DFT results

| crystal | symmetry | case | method | remark | formation energy E_f [eV] |
|---|---|---|---|---|---|
| Ti2AgAl3 | Amm2 | neutral Al vacancy (VAl) (site 3 of 3), 36-atom cell, from the pure elements | PET-OMat-S (machine-learned potential) | - | 2.5 |
| Nb2Rh3Zn | P4/mmm | neutral Nb vacancy (VNb), 24-atom cell, from the pure elements | HSE | doubtful: it includes the strain energy of another functional's geometry | 2.0 |
| ScCu4Ga3O8 | P2/m | neutral O vacancy (VO) (site 3 of 4), 32-atom cell, from the pure elements | BLYP | doubtful: it includes the strain energy of another functional's geometry | 4.4 |
| YNiCuSi2 | I-4m2 | neutral native Cu interstitial (Cu_i), 25-atom cell, from the pure elements | LDA | doubtful: it includes the strain energy of another functional's geometry | 2.3 |
| YHf5N6 | C2/m | neutral Hf vacancy (VHf) (site 1 of 3), 36-atom cell, from the pure elements | HSE | doubtful: it includes the strain energy of another functional's geometry | 1.8 |
| Ag2CuSnS4 | I-4 | neutral Sn antisite on the Ag site (SnAg) (site 1 of 2), 32-atom cell, from the pure elements | GGA-PBEsol | - | -0.7 |
| Ga4P3As | Cc | neutral O interstitial defect (O_i), 32-atom cell, from the pure elements | HSE | doubtful: it includes the strain energy of another functional's geometry | -1.1 |
| CdZnSeTe | P1 | neutral Te vacancy (VTe) (site 1 of 4), 32-atom cell, from the pure elements | r²SCAN | - | 3.0 |
| Ca3Pd2Ag7 | C2/m | neutral Pd vacancy, 36-atom cell, from the pure elements | BEEF-vdW | doubtful: it includes the strain energy of another functional's geometry | 0.8 |
| GeSi2 | P63/mmc | neutral Ge interstitial, 36-atom cell, Si-rich | PET-OMat-S (machine-learned potential) | - | 2.9 |
| sodium yttrium oxide | C2/c | neutral Li interstitial defect (Li_i), 32-atom cell, from the pure elements | vdW-DF-C09 | doubtful: it includes the strain energy of another functional's geometry | 2.5 |
| Al2PAs | P3m1 | neutral As interstitial, 64-atom cell, from the pure elements | r²SCAN+D4 | - | 3.8 |
| Ti3VC2P2 | P3m1 | neutral vanadium antisite on the Ti site (site 3 of 3), 32-atom cell, from the pure elements | LDA | doubtful: it includes the strain energy of another functional's geometry | 0.8 |
| Nb2CN | Cmc21 | neutral C antisite on the N site (CN), 32-atom cell, from the pure elements | optPBE-vdW | doubtful: it includes the strain energy of another functional's geometry | 2.2 |
| YAg4Al8 | C2/m | neutral Ag vacancy (VAg), 26-atom cell, from the pure elements | LDA | doubtful: it includes the strain energy of another functional's geometry | 0.7 |
| uranium borocarbide | Cmcm | neutral B vacancy (VB), 24-atom cell, from the pure elements | PET-MAD-S 1.6 (machine-learned potential) | - | 2.5 |